DFT results

Compound & Symmetry & System & Functional & WF [eV] \\
\hline
SrNb2Se4 & Pbcn & (100) surface & r2SCAN+rVV10 & 1.86 \\
Ge$_{3}$Ir$_{5}$ & R$\bar{3}$m, rhombohedral & (01$\bar{1}$5) slab & r2SCAN & 4.90 \\
BNbNi & Cmcm, orthorhombic & (131) slab, without spin polarization & r2SCAN & 4.00 \\
MgPb$_{2}$Rh$_{2}$ & P$\bar{3}$m1, trigonal & (0001) slab & r2SCAN & 4.39 \\
Cu$_{2}$GeSTe$_{2}$ & Imm2, orthorhombic & (100) slab & r2SCAN & 5.22 \\
As$_{2}$Cu$_{2}$Zr & P$\bar{3}$m1, trigonal & (01$\bar{1}$1) slab & r2SCAN & 4.29 \\
Nd$_5$CSe$_4$(151) slab & C2/m & - & r2SCAN & 2.54 \\
Ge$_{2}$Zr$_{5}$ & C2/c, monoclinic & (201) slab & r2SCAN & 3.83 \\